Ga8P7N (space group Fm-3m) | MACE-MPA-0 (machine-learned potential) (remark: doubtful: the cell and its end members may not have kept one structure) | mixing enthalpy with respect to Fm3̄m GaN and Fm3̄m GaP 90.86 meV per atom